formula & case & functional & remark & ⁶⁷Zn quadrupole coupling constant (C_Q) [MHz] \\
\hline
low-density a-InGaZnO4 (ρ = 5.24 g/cm³) & Zn atom (bonded to 4 O; 2.36 Å from the defect) at interstitial H (charge +1; as a hydroxyl; nearest metals Ga at 2.4 Å, Zn at 2.4 Å, In at 3.1 Å, Ga at 3.3 Å and Ga at 3.3 Å) & HSE06 on r²SCAN geometries & such values missed their lab check; a learned potential made the glass & 34.2 \\